DFT results

gas-phase reaction In(NEtMe)3 + NH3 → In(NH2)(NEtMe)2 + HNEtMe
functional: PBE0-D3(BJ)
size of the imaginary frequency along the reaction coordinate at the transition state: 1248 cm^-1
breaking N-H bond length in the transition state: 1.262 angstrom
breaking In-N bond length in the transition state: 2.222 angstrom
N-H distance of the forming bond at the TS: 1.354 angstrom
In-N distance of the forming bond at the TS: 2.218 angstrom

m-HfO2, point defect Ni_i, charge +1, spin 1/2, about Ci symmetry, nucleus: Ni with 4 O at 1.98 to 1.99 Å and 2 Hf at 2.47 to 2.48 Å, part of the defect and with the most spin
functional: HSE
remark: transition-metal guests' couplings missed their lab check; much of the isotropic part may be the PAW potential's error; the orbital term is left out, and may be large
⁶¹Ni isotropic hyperfine coupling constant a_iso: 128 MHz

amorphous HfO2 on monolayer MoS2, O atom (bonded to 1 H at 0.98 Å and 2 Hf at 2.11 to 2.12 Å; bonded to the added H; 6.4 Å into the amorphous HfO2 from the interface) at interstitial H (charge +1; 5.9 Å into the amorphous HfO2 from the interface) in a stack
functional: HSE06 ΔSCF on HSE06+D3(BJ) geometries
remark: atoms' shifts narrowly missed their lab check; one small model of the interface
E_B(O 1s, with defect) − E_B(O 1s, same atom without defect): 2.21 eV

pair of neutral Li and Os atoms in vacuum, lowest-energy electronic state found
functional: scalar-relativistic r²SCAN
energy of the second-lowest electron configuration found relative to the lowest at r = 0.2 Å: 0.70 eV
energy of the second-lowest electron configuration found relative to the lowest at r = 0.25 Å: 0.35 eV
energy of the second-lowest electron configuration found relative to the lowest at r = 0.3 Å: 0.14 eV
energy of the second-lowest electron configuration found relative to the lowest at r = 0.35 Å: 0.76 eV
energy of the second-lowest electron configuration found relative to the lowest at r = 1.2 Å: 0.45 eV
energy of the second-lowest electron configuration found relative to the lowest at r = 1.3 Å: 0.22 eV